First-principles data

We ran DFT (r2SCAN) on Cu2IrOsO6 [R-3] (remark: doubtful: it includes the strain energy of another functional's geometry) and found that its energy of mixing from CuOsO3 and CuIrO3 in the R-3c structure is -18.01 meV/atom.